Computed values

According to PBE0-D3(BJ) on r²SCAN+rVV10 geometries, one CO2 molecule in As2Se3 glass (min.-energy site, 1 cell, d(center–nearest atom) = 2.96 Å in pristine glass, min. contact d(O···As) = 3.15 Å) (remark: not checked against measurements; a learned potential made the glass) has an incorporation energy E_inc (free-gas reference, negative means bound) of -0.43 eV.
At the optB86b-vdW on r²SCAN geometries level, a substitutional Ni impurity in tantalum metal (Ta) (space group P42/mnm, tetragonal) (most stable of the symmetry-inequivalent sites) (remark: not checked against measurements) shows a dissolution energy of Ni, referenced to bulk Ni of -0.44 eV.
At the optB86b-vdW on r²SCAN geometries level, Na substituting for Ti in TaTiN2 (space group I41/amd, tetragonal) (alloy with ordered site occupancies) (remark: not checked against measurements) shows a solution energy of Na relative to bulk Na and bulk Ti of 1.96 eV.
According to DFT-r2SCAN, a single Ga atom inserted into an amorphous SiCN:H network with 21 at.% H (charge state 0, ground-state site in each structural model, averaged over models) (remark: not checked against measurements; the glass is a bond-switching model; the guest binds to a flaw of the glass in some cells; the glass settled further in some cells) has an E_sol (ref. bulk Ga) of 0.89 eV and an insertion energy relative to an isolated Ga atom of -1.95 eV.
According to r²SCAN+rVV10 on r²SCAN geometries, a single Co impurity atom in glassy SiO2 with 1 OH group to 6 Si (defect charge +2, EF at mid-gap, mean over cells (lowest-energy site in each)) (remark: not checked against measurements; the glass is a bond-switching model) has an E_sol (ref. bulk Co) of 2.91 eV and an insertion energy relative to an isolated Co atom of -1.99 eV.
According to DFT-r2SCAN, Ga substituting for C in tungsten carbide (WC) (space group P-6m2, hexagonal) (remark: not checked against measurements) has a heat of solution of gallium (references: bulk Ga, diamond-phase carbon) of 6.01 eV.
At the r²SCAN+rVV10 on r²SCAN geometries level, Ag interstitial in a-Si3N4 (defect charge +1, EF at mid-gap, mean over cells (lowest-energy site in each)) (remark: not checked against measurements; a learned potential made the glass; the guest binds to a flaw of the glass in some cells) shows an E_sol (ref. bulk Ag) of 1.44 eV and an insertion energy relative to an isolated Ag atom of -1.73 eV.
At the PBEsol on r²SCAN geometries level, Cd substituting for C in molybdenum monocarbide (MoC) (space group P-6m2, hexagonal) (remark: not checked against measurements) shows a heat of solution of cadmium (references: bulk Cd, diamond-phase carbon) of 9.53 eV.
At the DFT-r2SCAN level, Fe on N's site in Nb4N3 (space group I4/mmm) (the lowest of the inequivalent sites, rich limits set by the pure elements or spontaneous vacancies, ignoring other compounds) (remark: not checked against measurements) shows a heat of solution of bulk iron at the Nb-rich limit of 3.52 eV and a heat of solution of bulk iron at the N-rich limit of 5.69 eV.
According to optB86b-vdW on r²SCAN geometries, Ca on Si's site in TiSi2 (space group Fddd) (remark: not checked against measurements) has a solution energy of Ca relative to bulk Ca and bulk Si of 2.75 eV.
According to DFT-r2SCAN, Be substituting for Si in dinickel silicide (Ni2Si) (space group Pnma, orthorhombic) (rich limits from the elemental reference phases or the onset of spontaneous vacancy formation, neglecting secondary compound phases) (remark: not checked against measurements) has a heat of solution of bulk beryllium at the Ni-rich limit of -1.18 eV and a heat of solution of bulk beryllium at the Si-rich limit of 0.40 eV.
At the optB86b-vdW on r²SCAN geometries level, Y on W's site in W2C (space group P-31m) (rich limits set by the pure elements or spontaneous vacancies, ignoring other compounds) (remark: not checked against measurements) shows a heat of solution of bulk yttrium at the W-rich limit of 0.07 eV and a heat of solution of bulk yttrium at the C-rich limit of -0.01 eV.
According to PBEsol on r²SCAN geometries, V interstitial in a-TaC (largest-void insertion with ionic relaxation, mean of the per-site values) (remark: not checked against measurements; a learned potential made the glass; an estimate, as the glass settled further at some sites; the glass settled further at some sites) has an E_sol (ref. bulk V) of -1.58 eV.
According to optB86b-vdW on r²SCAN geometries, Zn on Zr's site in ZrSi2 (space group Cmcm) (rich limits set by the pure elements or spontaneous vacancies, ignoring other compounds) (remark: not checked against measurements) has a heat of solution of bulk zinc at the Zr-rich limit of 4.09 eV and a heat of solution of bulk zinc at the Si-rich limit of 2.08 eV.
At the r²SCAN+rVV10 level, one N2 molecule in amorphous Y2Si2O7 (at one cell's lowest site, centred 2.47 Å from the nearest atom of the undisturbed glass, closest contact N to O 2.54 Å) (remark: not checked against measurements; a learned potential made the glass) shows an incorporation energy E_inc (free-gas reference, negative means bound) of 0.25 eV and a zero-point correction to the dissolution energy of 0.06 eV.
According to HSE06 on r²SCAN geometries, Co interstitial in a-La2Hf2O7 (defect charge +1, EF at mid-gap, mean over cells (lowest-energy site in each)) (remark: not checked against measurements; a learned potential made the glass; the glass settled further in some cells) has an insertion energy relative to an isolated Co atom of -2.80 eV.
According to r²SCAN+rVV10, one HF molecule in borosilicate glass with an atomic ratio B:Si = 4:15 (modeled as Si30B8O72) (min.-energy site, 1 cell, d(center–nearest atom) = 2.69 Å in pristine glass, min. contact d(H···O) = 1.75 Å) (remark: not checked against measurements; the glass is a bond-switching model) has an incorporation energy E_inc (free-gas reference, negative means bound) of -0.54 eV and a zero-point correction to the dissolution energy of 0.07 eV.
According to optB86b-vdW on r²SCAN geometries, Ga substituting for Al in rhodium aluminide (RhAl) (space group Pm-3m, cubic) (rich limits from the elemental reference phases or the onset of spontaneous vacancy formation, neglecting secondary compound phases) (remark: not checked against measurements) has a heat of solution of bulk gallium at the Rh-rich limit of -1.19 eV and a heat of solution of bulk gallium at the Al-rich limit of 0.55 eV.
According to PBEsol on r²SCAN geometries, Bi substituting for N in tantalum mononitride (TaN) (space group P-62m, hexagonal) (rich limits from the elemental reference phases or the onset of spontaneous vacancy formation, neglecting secondary compound phases) (remark: not checked against measurements; may not be converged with the cell's size) has a heat of solution of bulk bismuth at the Ta-rich limit of 10.16 eV and a heat of solution of bulk bismuth at the N-rich limit of 12.85 eV.
According to RPBE on r²SCAN geometries, Fe substituting for Ta in tantalum hemicarbide (Ta2C) (space group P-3m1, trigonal) (rich limits from the elemental reference phases or the onset of spontaneous vacancy formation, neglecting secondary compound phases) (remark: not checked against measurements) has a heat of solution of bulk iron at the Ta-rich limit of 2.21 eV and a heat of solution of bulk iron at the C-rich limit of 1.22 eV.
According to DFT-r2SCAN, Ar bound to the Au vacancy in purple gold (AuAl2) (space group Fm-3m, cubic) (8-fold Al-coordinated Ar, E_f(V_Au) included, relative to Ar(g) and removed Au in its elemental phase) (remark: not checked against measurements) has a solution energy without ZPE correction of 7.03 eV and an E_sol (with ZPE) of 7.06 eV.
According to DFT-r2SCAN, Ar bound to the Ti vacancy in dititanium nitride (Ti2N) (space group P42/mnm, tetragonal) (Ar coordinated by 4 N and 5 Ti, vacancy formation energy included, Ar referenced to Ar gas and removed Ti to elemental Ti) (remark: not checked against measurements) has a solution energy without ZPE correction of 8.21 eV and an E_sol (with ZPE) of 8.25 eV.
At the PBEsol on r²SCAN geometries level, Cr at an interstitial site in zirconium diboride (ZrB2) (space group P6/mmm, hexagonal) (remark: not checked against measurements; may not be converged with the cell's size; it pushes an atom of B off its site) shows a dissolution energy of Cr, referenced to bulk Cr of 9.56 eV.
According to RPBE on r²SCAN geometries, an extra Sn atom in amorphous TiB2 (relaxed from the largest voids, mean over sites) (remark: not checked against measurements; a learned potential made the glass; an estimate, as the glass settled further at some sites; the glass settled further at some sites) has an E_sol (ref. bulk Sn) of 1.50 eV.